NiCo<sub>3</sub>Fe<sub>4</sub> (Cmmm), +1.5% strain along [010], no Poisson relaxation; GGA-PBE; DOS near E<sub>F</sub> (about ±0.2 eV) 1.035 states/eV per atom; spin polarisation near the Fermi level -70.56 %; maximum atom-resolved spin moment 2.780 Bohr magnetons; uniaxial stress (tension positive) 3.192 GPa
SnZrSe<sub>4</sub> (P-4m2), cell parameters taken from ZrSnS<sub>4</sub>; LAK; DOS near E<sub>F</sub> (about ±0.2 eV) 0.102 states/eV per atom
cubic perovskite PbGeO<sub>3</sub>; GGA-PBE (remark: doubtful); DOS near E<sub>F</sub> (about ±0.2 eV) 0.046 states/eV per atom
WN (P6<sub>3</sub>mc), biaxially strained by +2% in the (0001) plane; DFT-LDA; DOS near E<sub>F</sub> (about ±0.2 eV) 0.731 states/eV per atom; average electron speed at the Fermi level 3.663 10⁵ m/s
AlNi (R-3m), biaxially strained by +4.5% in the (0001) plane; GGA-PBE; DOS near E<sub>F</sub> (about ±0.2 eV) 0.390 states/eV per atom; average electron speed at the Fermi level 6.645 10⁵ m/s; strain energy 39.45 meV per atom; mean biaxial stress (tension positive) 9.698 GPa
ZnSnN2 (P-6m2); GGA-PBE (remark: doubtful); DOS near E<sub>F</sub> (about ±0.2 eV) 0.123 states/eV per atom
GaInLa (P-6m2), biaxially strained by -0.75% in the (10-10) plane; GGA-PBEsol; DOS near E<sub>F</sub> (about ±0.2 eV) 0.564 states/eV per atom; average electron speed at the Fermi level 4.951 10⁵ m/s; strain energy 1.370 meV per atom; mean biaxial stress (tension positive) -0.990 GPa
MoHfP<sub>2</sub> (Imm2); GGA-PBEsol; DOS near E<sub>F</sub> (about ±0.2 eV) 0.199 states/eV per atom; average electron speed at the Fermi level 2.999 10⁵ m/s
T′-PdLa<sub>2</sub>O<sub>4</sub> (I4/mmm), under 8 GPa pressure; r²SCAN (remark: doubtful); DOS near E<sub>F</sub> (about ±0.2 eV) 0.251 states/eV per atom
Bi<sub>2</sub>GaTl (P4/mmm); SCAN (remark: doubtful: the k-mesh, or the interpolation on it, may be too coarse); DOS near E<sub>F</sub> (about ±0.2 eV) 0.424 states/eV per atom; average electron speed at the Fermi level 6.647 10⁵ m/s
NiRu (P4/nmm); r²SCAN; DOS near E<sub>F</sub> (about ±0.2 eV) 1.324 states/eV per atom; average electron speed at the Fermi level 3.488 10⁵ m/s
Mo<sub>3</sub>Nb<sub>3</sub>C<sub>4</sub> (P4mm), biaxially strained by -0.8% in the (001) plane; r²SCAN; DOS near E<sub>F</sub> (about ±0.2 eV) 0.474 states/eV per atom; strain energy 3.078 meV per atom; mean biaxial stress (tension positive) -4.785 GPa
SnAs<sub>2</sub>Se<sub>4</sub> (I-4m2); r²SCAN; DOS near E<sub>F</sub> (about ±0.2 eV) 0.246 states/eV per atom
Ba2Mn3As2O2 (I4/mmm); GGA-PBE (remark: not the ground state; doubtful); DOS near E<sub>F</sub> (about ±0.2 eV) 0.558 states/eV per atom
Ni<sub>6</sub>PtFe (Pmm2); GGA-PBE; DOS near E<sub>F</sub> (about ±0.2 eV) 1.241 states/eV per atom; spin polarisation near the Fermi level -70.94 %; maximum atom-resolved spin moment 2.901 Bohr magnetons
PdPtFeMn (Pmmm); WC (remark: not the ground state); DOS near E<sub>F</sub> (about ±0.2 eV) 1.057 states/eV per atom; spin polarisation near the Fermi level -56.31 %; maximum atom-resolved spin moment 3.633 Bohr magnetons